Calculations on ScInCl$_4$Br$_2$ (space group C2, no. 5) with DFT-LDA (remark: doubtful: it includes the strain energy of another functional's geometry) yield a ΔH$_{mix}$ relative to ScCl$_2$Br (C2/m) and InCl$_2$Br (C2/m) of 12.28 meV atom⁻¹.